| Compound | System | Method | Remark | Result |
|---|---|---|---|---|
| a-InGaZnO4 (low density, 4.75 g/cc) | O atom (neighbours Zn at 2.05 Å (which has 4 O), In at 2.17 Å (5 O), In at 2.19 Å (3 O), In at 2.30 Å (6 O); 2.94 Å from the defect) at an O vacancy (charge 0; the missing O was bonded to 2 In and 1 Zn; nearest metals In at 1.8 Å, Zn at 2.2 Å, In at 2.5 Å, Ga at 3.3 Å and In at 3.6 Å) | LAK ΔSCF on r2SCAN geometries | not checked against measurements; a learned potential made the glass; includes a lasting rearrangement of the glass | O 1s BE shift vs. mean O BE of the defect-free film 0.13 eV |
| α-cristobalite SiO2(101) with 4.9 single silanols per nm² | O atom (in a molecule with no bond to the surface; bonded to S) of intact adsorbed MeSO3H, coverage 0.61 per nm² | HSE06 ΔSCF on r2SCAN+rVV10 geometries | not checked against measurements | O 1s core-electron binding energy (CEBE) shift referenced to O attached to S in an isolated CH3SO3H molecule -0.59 eV |